First-principles data

| Formula | Space group | Case | Functional | Remark | Result | measured |
|---|---|---|---|---|---|---|
| LaAgCuGe2 | I-4m2 | neutral La interstitial, 25-atom cell, from the pure elements | r2SCAN+SOC | doubtful: it includes the strain energy of another functional's geometry | defect formation energy 3.96 eV | - |
| tetragonal WRuCo2 | P4/mmm | neutral boron in an interstitial position (B_{i}), 32-atom cell, from the pure elements | SevenNet-0 (machine-learned potential) | - | defect formation energy -0.66 eV | - |
| Mg2Cd3S3Te2 | Cm | neutral H interstitial, 30-atom cell | HSE06 hybrid DFT | - | calculated largest eigenvalue gap in the neighborhood of the Fermi level 1.202 eV; calculated energy gap between occupied and unoccupied states 0.000 eV | - |
| monoclinic ordered PbSnTe0.5Se1.5 | Cm | - | GW (G0W0@r2SCAN) | - | calculated bandgap energy 0.79 eV | - |
| tetragonal ordered LaPt2Ga1.5Al0.5 | P-4m2 | - | HSEsol | - | electronic DOS in a window of about ±0.4 eV centered on the Fermi energy 0.521 states/eV per atom | - |
| tetragonal Ag4CuIn | P4/mmm | (110) surface plane, 8.4 Å film | GGA-PBEsol | - | electronic DOS in a window of about ±0.2 eV centered on the Fermi energy 0.397 states/eV per atom | - |
| trigonal Sc6PdSi2 | P31m | neutral palladium-on-scandium antisite defect (Pd_{Sc}) (4-fold site), 27-atom cell, from the pure elements | N12 | doubtful: it includes the strain energy of another functional's geometry | defect formation energy -0.82 eV | - |
| perovskite YTiO3 | - | platinum atom occupying a titanium lattice site (Pt_{Ti}), 1 in 8 | HSE12s | doubtful: the moment doesn't fit the electron count, so bands are partly filled on this k-mesh | calculated largest eigenvalue gap in the neighborhood of the Fermi level 1.204 eV; calculated energy gap between occupied and unoccupied states 0.000 eV; total magnetic moment per cell 5 μB; maximum atom-resolved spin moment 0.749 μB | undoped YTiO3 (orthorhombic perovskite, Pnma): band gap 1.0 eV (Mott gap) |